Formula  Case  Functional  Remark  Result
gaseous HfMe  name: methylhafnium  PBE0-D3(BJ)//ωB97X-D3(BJ)  not checked against measurements; more diffuse functions might bind the anion more; the ion is at best metastable  adiabatic electron affinity 0.21 eV; first VDE of the corresponding monoanion 0.26 eV
gaseous PhPO3H2  name: phenylphosphonic acid  B2GP-PLYP-D3(BJ)//ωB97X-D3(BJ)  not checked against measurements; the ion is at best metastable  adiabatic electron affinity -0.17 eV; first VDE of the corresponding monoanion 0.22 eV
gaseous GeMe(OMe)3  name: trimethoxy(methyl)germane  B2GP-PLYP-D3(BJ)//ωB97X-D3(BJ)  not checked against measurements; the ion is at best metastable  adiabatic electron affinity -0.49 eV; first VDE of the corresponding monoanion 1.63 eV
gaseous C3F8  name: octafluoropropane  ωB97M-V//ωB97X-D3(BJ)  not checked against measurements; the ion is at best metastable  adiabatic EA with a considerably stretched optimized anion -0.12 eV; VDE at the anion's greatly elongated equilibrium geometry 3.10 eV
gaseous SeF5  name: selenium pentafluoride  ωB97M-V//ωB97X-D3(BJ)  -  adiabatic electron affinity 5.20 eV
gaseous SbH2(NMe2)  name: (dimethylamido)dihydridoantimony  B2GP-PLYP-D3(BJ)//ωB97X-D3(BJ)  not checked against measurements; the ion is at best metastable  adiabatic electron affinity -0.26 eV; first VDE of the corresponding monoanion 0.91 eV
gaseous Zn(NEtMe)2  name: bis(ethylmethylamido)zinc  r2SCAN-D4//ωB97X-D3(BJ)  not checked against measurements; the ion is at best metastable  adiabatic electron affinity 0.00 eV; first VDE of the corresponding monoanion 1.17 eV
gaseous CrOCl4  name: tetrachlorooxochromium  PBE0-D3(BJ)//ωB97X-D3(BJ)  not checked against measurements  adiabatic electron affinity 5.08 eV; first VDE of the corresponding monoanion 5.24 eV
gaseous SnMe2(NH2)2  name: diamidodimethyltin  B2GP-PLYP-D3(BJ)//ωB97X-D3(BJ)  not checked against measurements; the ion is at best metastable  adiabatic electron affinity -0.37 eV; first VDE of the corresponding monoanion 0.79 eV
gaseous Y(OH)3  name: trihydroxoyttrium  r2SCAN-D4//ωB97X-D3(BJ)  not checked against measurements; a structure keeps a stray imaginary mode  adiabatic electron affinity 0.41 eV; first VDE of the corresponding monoanion 0.54 eV
gaseous Ni(NH2)2  name: diamidonickel  B2GP-PLYP-D3(BJ)//ωB97X-D3(BJ)  not checked against measurements; spin-contaminated; a structure keeps a stray imaginary mode  adiabatic electron affinity 1.05 eV; first VDE of the corresponding monoanion 1.05 eV
gaseous BH3(PH3)  name: trihydrido(phosphine)boron  r2SCAN-D4//ωB97X-D3(BJ)  not checked against measurements; the ion is at best metastable; a dipole-bound anion wouldn't show in this basis  AEA to a weakly bound anionic complex of fragments -0.07 eV